* Ni3Mg2P (space group R-3m), r2SCAN structure: HSE06 ρλ along the a axis at constant λ 15.4 ×10⁻¹⁶ Ω m², ρλ along the c axis at constant λ 6.93 ×10⁻¹⁶ Ω m², ρ·λ (constant-MFP model, with ρ taken as 3/Tr σ) 11.0 ×10⁻¹⁶ Ω m²
* Re3B (space group Cmcm), r2SCAN structure, axes a < c < b: HSE06 ρλ along the a axis at constant λ 7.34 ×10⁻¹⁶ Ω m², product of bulk resistivity and electron mean free path for current along b, with constant mean free path 16.5 ×10⁻¹⁶ Ω m², ρλ along the c axis at constant λ 8.29 ×10⁻¹⁶ Ω m², ρ·λ (constant-MFP model, with ρ taken as 3/Tr σ) 9.45 ×10⁻¹⁶ Ω m²
* Os4BaSb12 (space group Im-3), r2SCAN structure: HSE06 ρ₀ × λ, isotropic constant electron mean free path 38.5 ×10⁻¹⁶ Ω m²
* MnP-type PtGe (space group Pnma), r2SCAN structure, axes b < a < c: r2SCAN ρλ along the a axis at constant λ 18.8 ×10⁻¹⁶ Ω m², product of bulk resistivity and electron mean free path for current along b, with constant mean free path 16.2 ×10⁻¹⁶ Ω m², ρλ along the c axis at constant λ 20.5 ×10⁻¹⁶ Ω m², ρ·λ (constant-MFP model, with ρ taken as 3/Tr σ) 18.4 ×10⁻¹⁶ Ω m²
* Cu: r2SCAN (remark: not checked against measurements) ρ₀ × λ, isotropic constant electron mean free path 6.57 ×10⁻¹⁶ Ω m²
* Rh5B4 (space group P6_3/mmc), r2SCAN structure: LAK ρλ along the a axis at constant λ 16.4 ×10⁻¹⁶ Ω m², ρλ along the c axis at constant λ 14.6 ×10⁻¹⁶ Ω m², ρ·λ (constant-MFP model, with ρ taken as 3/Tr σ) 15.8 ×10⁻¹⁶ Ω m²
* InCu4Y (space group F-43m), r2SCAN structure: LAK (remark: its Fermi surface is small, so slight doping could change this greatly) ρ₀ × λ, isotropic constant electron mean free path 362 ×10⁻¹⁶ Ω m²
* parkerite (Bi2Ni3S2), r2SCAN structure, axes c < b < a: r²SCAN + spin-orbit coupling ρ·λ (constant-MFP model, with ρ taken as 3/Tr σ) 24.0 ×10⁻¹⁶ Ω m²
* ScPd2Ga (space group Fm-3m), r2SCAN structure: r2SCAN (remark: the lattice has imaginary phonons at 295 K in one or more functionals) ρ₀ × λ, isotropic constant electron mean free path 9.53 ×10⁻¹⁶ Ω m²
* pyrite-type Bi2Pt, r2SCAN structure: PBEsol (remark: without dispersion, so weakly bound layers or chains may lie too far apart) ρ₀ × λ, isotropic constant electron mean free path 26.7 ×10⁻¹⁶ Ω m²
* Hg (space group R-3m), r2SCAN structure: PBEsol (remark: the lattice has imaginary phonons at 295 K in one or more functionals) ρλ along the a axis at constant λ 13.5 ×10⁻¹⁶ Ω m², ρλ along the c axis at constant λ 10.0 ×10⁻¹⁶ Ω m², ρ·λ (constant-MFP model, with ρ taken as 3/Tr σ) 12.1 ×10⁻¹⁶ Ω m²
* Ga4Ba (space group I4/mmm), r2SCAN structure: HSE06 ρλ along the a axis at constant λ 17.7 ×10⁻¹⁶ Ω m², ρλ along the c axis at constant λ 33.8 ×10⁻¹⁶ Ω m², ρ·λ (constant-MFP model, with ρ taken as 3/Tr σ) 21.0 ×10⁻¹⁶ Ω m²